Computed values

HSE predicts that the Sb-Te pair (SbSi–TeSi) in diamond cubic Si (Fd-3m) (energetically preferred configuration in each charge state) (remark: a charge isn't stable at this strain) has a formation energy relative to the unstrained crystal at +2% biaxial strain in the (001) plane, most stable orientation, defect charge 0 of -415 meV.